{"compound": "tetragonal Y2Ge2O7", "system": "temperature: 300", "method": "Boltzmann equation in r2SCAN", "mean relative phonon linewidth at 300 K (r2SCAN) [%]": 1.9, "proportion of κ_L due to wave-like phonon tunnelling at 300 K (Boltzmann equation, r2SCAN) [%]": 14.45}